* AuInN2Sr4 [#38]: SevenNet-l3i5 (machine-learned potential) (remark: without LO-TO splitting) top zone-centre optical mode 342 cm⁻¹
* rutile-type nickel difluoride: CHGNet 0.3.0 (machine-learned potential) (remark: without LO-TO splitting) top zone-centre optical mode 402 cm⁻¹
* epsilon-titanium dihydride: rev-vdW-DF2 (remark: without LO-TO splitting) top zone-centre optical mode 1389 cm⁻¹
* WSeTe, sheet, +2.4% biaxial strain in its plane: r2SCAN meta-GGA (remark: without LO-TO splitting) top zone-centre optical mode 274 cm⁻¹
* zirconium(IV) telluride, 2D form, strained +3% along both in-plane axes: PET-OMAD-S (machine-learned potential) (remark: without LO-TO splitting) top zone-centre optical mode 213 cm⁻¹
* SnBi2Te4, sheet, on the lattice of GeBi2Te4: PET-MAD-S 1.6 (machine-learned potential) (remark: without LO-TO splitting) top zone-centre optical mode 149 cm⁻¹
* AgAuSc2 [#225]: MACE-MPA-0 (machine-learned potential) (remark: without LO-TO splitting) top zone-centre optical mode 177 cm⁻¹
* MgZn2Se3 [P3m1]: MACE-MPA-0+D3(BJ) (machine-learned potential) (remark: without LO-TO splitting) top zone-centre optical mode 319 cm⁻¹